{"formula": "HfAgCuRb2Te4", "sg": "C222, No. 21", "case": "at 2 GPa", "xc": "r²SCAN", "volume [Å³ per atom]": 31}